crystal	space group	theory	result
monoclinic Ni2Pd6Sb	C2/m	r2SCAN	atomic volume 14.7 A^3/atom
orthorhombic NaAlTe2(010) surface	I222	r2SCAN	surface formation energy 0.18 J m-2